Computed values

With DFT-r2SCAN, we obtain for the RbScCr2O8(0001) surface (P-3m1) (half a layer of Rb termination above O, from the bulk band edges) an EA of 3.7 eV.
Calculations on the Ba2SrO3(102) surface (Fddd) (half a layer of Ba2O2 termination above BaSrO2, from the bulk band edges) with DFT-HSE06 yield an EA of 0.2 eV.
Calculations on the Ge3N4(11-20) surface (P31c) (half a layer of N termination above Ge, from the bulk band edges) with DFT-HSE06 yield an EA of 4.5 eV.
With DFT-HSE06, we obtain for the weberite-type Ag2MgFeF7(013) surface (2 F termination above 2 F and AgMg2Fe, from the bulk band edges) an EA of 4.3 eV.